First-principles data

When a Li–Mg defect pair (Li<sub>Al</sub>–Mg<sub>Al</sub>) in wurtzite AlN (P6<sub>3</sub>mc) (charge 0, spin 3/2, about Cs symmetry, nucleus: Mg with 4 N at 2.00 to 2.08 Å, part of the defect, 2.08 Å from the atom with the most spin) is calculated with PBEsol on HSE06 geometries, the C<sub>Q</sub>(²⁵Mg) is 9.63 MHz and the local spin population from Voronoi analysis is 0.013 electrons.
When B on Mg's site next to Ti on Mg's site in MgO (Fm-3m) (charge +2, spin 1/2, about C1 symmetry, nucleus: Mg with 6 O at 2.07 to 2.24 Å, 2.94 Å from the atom with the most spin) is calculated with r2SCAN on HSE06 geometries, the C<sub>Q</sub>(²⁵Mg) is 5.78 MHz and the local spin population from Voronoi analysis is 0.003 electrons.